First-principles data

We ran PET-OMat-S (machine-learned potential) on C1 Mo2 N2 Zr1 in Imm2, no. 44 (remark: without LO-TO splitting) and found that its highest Γ-point phonon frequency is 671 cm^-1.
We ran HSE06 on Mg₃PtAl₃Ge₂ (magnesium platinum aluminum germanide) in P6̄2m, no. 189 (remark: without LO-TO splitting) and found that its highest Γ-point phonon frequency is 342 cm^-1.
When B2 ruthenium monosilicide (+3.38% shear deformation between [110] and [001]) is calculated with PET-OMAD-S (machine-learned potential) (remark: without LO-TO splitting), the highest Γ-point phonon frequency is 282 cm^-1.
We ran HSE06 on CaAuAgIn intermetallic in F4̄3m, no. 216 (remark: without LO-TO splitting) and found that its highest Γ-point phonon frequency is 198 cm^-1.
When C2 N2 Ti3 V1 in P4mm, no. 99 is calculated with PET-OMAD-S (machine-learned potential) (remark: without LO-TO splitting), the highest Γ-point phonon frequency is 707 cm^-1.
We ran PBEsol on GdTeSe2O in P4/nmm (remark: without LO-TO splitting) and found that its highest Γ-point phonon frequency is 442 cm^-1.
We ran PBEsol on magnesium cyanamide (MgCN₂) in R3̄m, no. 166 (+2.25% shear deformation between [112̄0] and [11̄00]) (remark: without LO-TO splitting) and found that its highest Γ-point phonon frequency is 2119 cm^-1.
When As1 Bi1 Lu2 O8 in C2, no. 5 (under biaxial strain of -1.2% in the (001) plane) is calculated with PBEsol (remark: without LO-TO splitting), the highest Γ-point phonon frequency is 772 cm^-1.
When potassium silanide (KSiH₃) in P2₁/m, no. 11 is calculated with LDA (remark: without LO-TO splitting), the highest Γ-point phonon frequency is 1847 cm^-1.
We ran r2SCAN on Pt₅Pb intermetallic in Cmmm, no. 65 (remark: without LO-TO splitting) and found that its highest Γ-point phonon frequency is 163 cm^-1.
We ran PET-OMat-S (machine-learned potential) on BaSn2O3 in C2/c (remark: without LO-TO splitting) and found that its highest Γ-point phonon frequency is 565 cm^-1.
When Au₃Cu intermetallic in Pm3̄m, no. 221 is calculated with PET-OMAD-S (machine-learned potential) (remark: without LO-TO splitting), the highest Γ-point phonon frequency is 163 cm^-1.
We ran PBEsol on C4 Si1 Ta1 V2 in P3m1, no. 156 (under biaxial strain of -2% in the (101̄0) plane) (remark: without LO-TO splitting) and found that its highest Γ-point phonon frequency is 766 cm^-1.
When CaMg₂Cd₂ intermetallic in I4/mmm, no. 139 (keeping the CaMg₂Zn₂ lattice) is calculated with PET-OMat-S (machine-learned potential) (remark: without LO-TO splitting), the highest Γ-point phonon frequency is 287 cm^-1.
We ran PET-OMat-S (machine-learned potential) on HfZrMoRh intermetallic in P4mm, no. 99 (remark: without LO-TO splitting) and found that its highest Γ-point phonon frequency is 205 cm^-1.
We ran r2SCAN on AgCdScSe₃ (silver cadmium scandium selenide) in Cm, no. 8 (remark: without LO-TO splitting) and found that its highest Γ-point phonon frequency is 291 cm^-1.